melt-quenched amorphous 63ZrO2·23SiO2·14BaO by r²SCAN+rVV10 (remark: a learned potential made the glass; this method failed its lab check; its conductivities tend to be low) → kAF (T = 300 K) 0.744 W/(m·K), thermal diffusivity at 300 K 0.340 mm²/s
melt-quenched amorphous 74.2SnO2·25.8In2O3 by r²SCAN+rVV10 (remark: a learned potential made the glass; this method failed its lab check; its conductivities tend to be low) → kAF (T = 300 K) 0.786 W/(m·K), thermal diffusivity at 300 K 0.322 mm²/s
melt-quenched amorphous La40O60, cadmium at the lanthanum position (CdLa), site average by r2SCAN (remark: the same calculation in HSE06 failed its lab check; a learned potential made the glass) → (0/-) level relative to the valence band maximum 0.31 eV
melt-quenched amorphous 80Ta2O5·20Bi2O3 by r²SCAN+rVV10 (remark: a learned potential made the glass) → amorphous limit of thermal conductivity (Cahill–Pohl) at 300 K 0.69 W/(m·K), Cahill–Pohl κ_min(T → ∞) 0.73 W/(m·K), longitudinal elastic wave speed 3.70 km s⁻¹, transverse speed of sound 2.03 km s⁻¹
melt-quenched amorphous In18As44S38 by r²SCAN+rVV10 (remark: a learned potential made the glass; its conductivities tend to be high) → amorphous limit of thermal conductivity (Cahill–Pohl) at 300 K 0.41 W/(m·K), Cahill–Pohl κ_min(T → ∞) 0.42 W/(m·K), longitudinal elastic wave speed 3.11 km s⁻¹, transverse speed of sound 1.69 km s⁻¹
a-Co74Fe12B14 by r2SCAN (remark: a learned potential made the glass) → mass density (ρ) 8.388 g/cm^3, average CN 12.42, average nearest-neighbor bond length 2.451 angstrom, energy of formation 0.046 eV atom⁻¹
amorphous B44Si34Na22 oxide by r²SCAN+rVV10 (remark: a learned potential made the glass) → vibrational specific heat (harmonic, T = 100 K) 0.356 kJ/(kg K), vibrational specific heat (harmonic, T = 150 K) 0.514 kJ/(kg K), vibrational specific heat (harmonic, T = 200 K) 0.645 kJ/(kg K), vibrational specific heat (harmonic, T = 250 K) 0.755 kJ/(kg K), vibrational specific heat (harmonic, T = 300 K) 0.849 kJ/(kg K), vibrational specific heat (harmonic, T = 400 K) 0.997 kJ/(kg K)
melt-quenched amorphous Si0.7Al0.3O1.084N0.51 by r²SCAN+rVV10 (remark: a learned potential made the glass) → vibrational specific heat (harmonic, T = 500 K) 0.978 kJ/(kg K), vibrational specific heat (harmonic, T = 600 K) 1.04 kJ/(kg K)